Calculated properties

Task: estimate the r²SCAN + Boltzmann transport with a constant relaxation time result for monoclinic Co₂PdTa₄Se₁₂ (C2/m) (r2SCAN structure, axes b < a < c) (remark: this method missed its lab check on Hall coefficients for a constant mean free path; without dispersion, so weakly bound layers or chains may lie too far apart; its Fermi surface is small, so slight doping could change this greatly; may not be converged; so anisotropic that a polycrystal's value can lie far from the mean; numerically unsure, as it hardly conducts in one direction).
Answer: low-field ordinary Hall constant at 295 K, averaged over field directions (positive if hole-like) -217 ×10⁻¹⁰ m³/C